DFT results

tetragonal Al4GaAg3La2 in P-4m2, tetragonal, neutral La vacancy, 30 atoms per supercell, pure elements as reference
functional: HSE06
remark: doubtful: it includes the strain energy of another functional's geometry
defect formation enthalpy ΔHf: 4.46 eV

tetragonal In6AsSb5 in P4mm, tetragonal, substitutional Pb on the In site (next to 2 In and 8 Sb), substituted fraction x = 1/12
functional: HSE03
average DOS within approximately ±0.4 eV of the Fermi level: 0.307 states/eV per atom

tetragonal Zn4Cr(110) slab in I4/m, tetragonal, d_slab = 4.2 Å
functional: HSE12s
remark: doubtful: it includes the strain energy of another functional's geometry
specific surface energy: 1.00 J/m^2

orthorhombic NiScSi3 in Cmmm, orthorhombic
functional: PBEsol
cell volume per atom: 14.9 Å³ per atom

B1 HfN, substitutional Cd on the Hf site, 3.7% Cd-doped
functional: r2SCAN
lattice parameter a: 4.533 angstrom
average distance from the dopant site to its 6 nearest neighbors: 2.337 angstrom
ΔV/V (per-atom volumes): 0.529 %

monoclinic Zn3Hg3Se3STe2 in Cm, monoclinic
functional: PET-OMat-S (machine-learned potential)
B0: 44 GPa

1T-TiTe2
functional: rev-vdW-DF2
lattice parameter a: 3.753 angstrom
c-axis lattice parameter: 6.519 angstrom
experiment: a = 3.76 Å (hexagonal)

monoclinic Ni4CuCo3 in P2/m, monoclinic
functional: PBEsol
net spin moment: 0.92 μ_B/atom

monoclinic Al12PtIrCo2 in Pm, monoclinic
functional: PET-OMat-S (machine-learned potential)
B0: 98 GPa

Zr3Fe2Ir in P4/mmm, Cu substituting for Ir, 1 in 4
functional: HSEsol
average DOS within approximately ±0.4 eV of the Fermi level: 0.521 states/eV per atom
spin polarisation in the vicinity of the Fermi level: -4.20 %
total spin magnetic moment of the cell: 11.14 μ_B
largest local magnetic moment (spin contribution): 2.744 μ_B

UCuGa in P63/mmc, (10-10) surface, 4.0 Å film
functional: r2SCAN
remark: doubtful: it includes the strain energy of another functional's geometry
specific surface energy: 1.53 J/m^2

triclinic ordered Sn0.5Ge0.5 in P-1, triclinic
functional: r2SCAN
average DOS within approximately ±0.4 eV of the Fermi level: 0.048 states/eV per atom

Mg2NiBr6 in C2/m, sheet, 1 layer
functional: rVV10
me*: 2.38 m0

hexagonal Mo3NbC2N2 in P-6m2, hexagonal, neutral C antisite on the N site, simulation box of 32 atoms
functional: mBEEF
average DOS within approximately ±0.4 eV of the Fermi level: 0.266 states/eV per atom

Fr2ScAgCl6 in Fm-3m, (110) surface, 11.0 Å film
functional: PET-MAD-S 1.6+D3(BJ) (machine-learned potential)
specific surface energy: 0.35 J/m^2

orthorhombic Sr2BaO3(100) slab in Immm, orthorhombic, d_slab = 9.2 Å
functional: PBEsol
E_vac − E_CBM: 1.29 eV